Simulation summary

1. polar orthorhombic HfO2 doped with 6.25% Si (cation-site basis), dopant-ordered by filling adjacent cation planes perpendicular to the Pca2_1 c axis in turn, unstrained Hf30Si2O64 supercell: r2SCAN+rVV10 effective coordination number of Si 5.0, mean bond length at Si sites 1.739 Å, effective coordination number of Hf 6.5, mean bond length at Hf sites 2.120 Å, effective coordination number of O 3.1, mean bond length at O sites 2.076 Å